Q: What does r²SCAN+rVV10 give for Bi3Te2Cl5 (P3)?
A: The magnetic moment per atom is 0.00 Bohr magnetons per atom.

Q: What does PBEsol give for the barium thallium antimonide BaTl$_{2}$Sb (P4/mmm, tetragonal)?
A: The magnetic moment per atom is 0.00 Bohr magnetons per atom.

Q: What does r²SCAN+rVV10 give for the cesium gold selenide Cs$_{3}$Au$_{3}$Se$_{4}$ (C2/m, monoclinic)?
A: The magnetic moment per atom is 0.00 Bohr magnetons per atom.

Task: estimate the r2SCAN result for the potassium cadmium zinc phosphide KCdZn$_{3}$P$_{3}$ (R3m, rhombohedral).
Answer: magnetic moment per atom 0.00 Bohr magnetons per atom